Formula & Symmetry & Case & Functional & Result & experiment \\
\hline
ordered Sn0.2Ge0.2Si0.6 & R3m & - & PBEsol & a 4.029 Å; lattice parameter c 49.50 Å & - \\
Ga2Al2SnO8 & C2/m & P on the O site (PO) (next to 2 Al and 1 Sn), x_P = 6.25% & PBE & a 12.03 Å; unit cell dimension b 3.193 Å; lattice parameter c 9.570 Å; doped-site bond distance d_avg, averaged over the 3 nearest neighbours 2.343 Å; relative change in volume per atom 7.656 % & - \\
L12 FeNi3 & Pm-3m & - & PBEsol & a 3.487 Å & a = 3.545 Å (AuCu3 I type (L1_2)) \\
WGe & P2_13 & - & PBE & a 5.004 Å; crystallographic density Dx 13.60 g cm⁻³; average nearest-neighbor distance 2.509 Å; smallest interatomic separation 2.509 Å & - \\
GeSi2N4 & I-42d & - & PBE & a 6.583 Å; lattice parameter c 6.680 Å & - \\
InS & - & isolated sheet & PBEsol & a 3.844 Å; out-of-plane distance between the outermost atoms 5.153 Å & - \\
NbWS4 & P-3m1 & - & PBE+D3(BJ) & a 3.224 Å; lattice parameter c 23.99 Å & - \\
rutile-type ZrO2 & - & Y on the Zr site (YZr), 1 in every 8 substituted & PBEsol & a 4.891 Å; lattice parameter c 3.269 Å; doped-site bond distance d_avg, averaged over the 6 nearest neighbours 2.226 Å; relative change in volume per atom 2.557 % & - \\